First-principles data

Task: estimate the HISS result for a threefold-coordinated N with a dangling bond (bonded to three Ga) near Si3N4/GaN interfaces on polar GaN faces (0.8 Å into the GaN from interface 2, the N face, (000-1), of GaN against Si3N4, total charge +1, reaction: N-H + H on an anion → bare N + H2) (remark: one path at one site in one model; more than one step, with one saddle converged; a lower spin state wasn't relaxed; not checked against measurements).
Answer: transition state (TS) energy with the zero set at the non-interacting neutral dangling bond, gas-phase H2 and GaN valence-band-edge hole -0.46 eV